Computed values

formula & system & theory & remark & quadrupole coupling C_Q of ²H [MHz] & field-gradient asymmetry η \\
\hline
amorphous In-Zn oxide (In:Zn = 5:1) & H atom (neighbours In at 1.79 Å (which has 5 O), In at 2.24 Å (6 O); nearest O at 2.31 and 2.54 Å) at interstitial H (charge -1; as H on metal; nearest metals In at 1.8 Å, In at 2.2 Å, In at 2.8 Å, In at 3.0 Å and In at 3.3 Å) & r2SCAN meta-GGA & such values missed their lab check, which had only other elements; a learned potential made the glass; the structure isn't a minimum in HSE06; usually not the lowest form at this charge & 0.043 & 0.43 \\
amorphous oxide with a metal composition of In:Ga:Zn = 3:1:1 & H atom (neighbours Zn at 1.64 Å (which has 3 O), In at 1.85 Å (5 O); nearest O at 2.36 and 2.66 Å) at an O vacancy with one H 4.0 Å away (charge -1; as H on metal; the missing O was bonded to 2 In and 2 Zn; the metals nearest to the vacant site are Ga at 1.6 Å, In at 1.6 Å, Zn at 2.1 Å, Ga at 3.2 Å and Zn at 3.4 Å) & HSE06 on r²SCAN geometries & such values missed their lab check, which had only other elements; a learned potential made the glass; it may ionize in a larger cell; metals trap two of the electrons, and in HSE06 such forms are almost never as stable as charge +1 & 0.092 & 0.04 \\
amorphous oxide with a metal composition of In:Ga:Zn = 3:2:1 & H atom (of a hydroxyl; nearest O at 0.992 and 1.65 Å; its O has Zn at 2.01 Å (which has 4 O), Ga at 2.03 Å (5 O), Zn at 2.12 Å (4 O)) at interstitial H (charge +1; as a hydroxyl; nearest metals Ga at 2.4 Å, Zn at 2.4 Å, Zn at 2.6 Å, In at 2.6 Å and In at 2.7 Å) & r2SCAN meta-GGA & such values missed their lab check, which had only other elements; a learned potential made the glass & 0.204 & 0.06 \\
amorphous oxide with a metal composition of In:Ga:Zn = 2:3:1 & H atom (of a hydroxyl; nearest O at 0.980 and 1.90 Å; its O has In at 2.20 Å (which has 6 O), In at 2.24 Å (5 O), In at 2.26 Å (5 O)) at interstitial H (charge +1; as a hydroxyl; nearest metals Zn at 2.5 Å, Ga at 2.6 Å, In at 2.6 Å, In at 2.7 Å and In at 2.7 Å) & r2SCAN meta-GGA & such values missed their lab check, which had only other elements; a learned potential made the glass & 0.249 & 0.06 \\
amorphous oxide with a metal composition of In:Ga:Zn = 1:2:1 & H atom (neighbours Ga at 1.59 Å (which has 3 O), In at 1.95 Å (5 O); nearest O at 2.66 and 2.66 Å) at an O vacancy holding one H (charge -1; as H on metal; the missing O was bonded to 1 In and 2 Ga; nearest metals Ga at 1.9 Å, In at 2.0 Å, Ga at 2.5 Å, Zn at 2.7 Å and In at 3.1 Å) & LAK on r²SCAN geometries & such values missed their lab check, which had only other elements; a learned potential made the glass; metals trap two of the electrons, and in HSE06 such forms are almost never as stable as charge +1; includes a lasting rearrangement of the glass & 0.090 & 0.18 \\
amorphous oxide with a metal composition of In:Ga:Zn = 10:1:1 & H atom (neighbours In at 1.74 Å (which has 4 O), Zn at 2.19 Å (4 O); nearest O at 2.75 and 2.76 Å) at interstitial H (charge -1; as H on metal; nearest metals In at 1.7 Å, Zn at 2.2 Å, Ga at 3.0 Å, In at 3.1 Å and In at 3.5 Å) & r2SCAN meta-GGA & such values missed their lab check, which had only other elements; a learned potential made the glass; usually not the lowest form at this charge; includes a lasting rearrangement of the glass & 0.063 & 0.04 \\
amorphous In-Ga-Zn oxide (In:Ga:Zn = 1:4:1) & H atom (of a hydroxyl; nearest O at 0.983 and 1.62 Å; its O has Ga at 1.96 Å (which has 6 O), Zn at 2.01 Å (4 O), Ga at 2.13 Å (5 O)) at interstitial H (charge -1; as a hydroxyl; nearest metals Zn at 2.4 Å, Ga at 2.4 Å, Ga at 2.4 Å, Ga at 2.5 Å and Ga at 2.7 Å) & LAK on r²SCAN geometries & such values missed their lab check, which had only other elements; a learned potential made the glass; metals trap two of the electrons, and in HSE06 such forms are almost never as stable as charge +1; includes a lasting rearrangement of the glass & 0.218 & 0.01 \\
indium zinc oxide (amorphous, 2 In per 1 Zn) & H atom (of a hydroxyl; nearest O at 0.975 and 2.27 Å; its O has In at 2.21 Å (which has 5 O), In at 2.25 Å (6 O), In at 2.45 Å (6 O)) at interstitial H (charge +1; as a hydroxyl; nearest metals In at 2.6 Å, In at 2.6 Å, In at 2.6 Å, In at 2.7 Å and Zn at 2.8 Å) & r2SCAN meta-GGA & such values missed their lab check, which had only other elements; a learned potential made the glass; includes a lasting rearrangement of the glass & 0.270 & 0.03 \\